At the LDA+U level, ordered CdS₀.₅Te₀.₅ in P4̄m2 shows a softest optical mode frequency at q = 0 (negative if unstable) of 40.30 cm^-1. According to LDA, PbHgS2 in R-3m (at 8 GPa) has a softest optical mode frequency at q = 0 (negative if unstable) of 74.65 cm^-1.